Simulation summary

At the rev-vdW-DF2 level, adsorbed H₂O on Al-terminated Ni₂Al₃(101̄1) shows a d_min(O–Al), adsorbate O to surface Al of 2.04 Å and a longest O-H bond length in the adsorbate of 0.99 Å.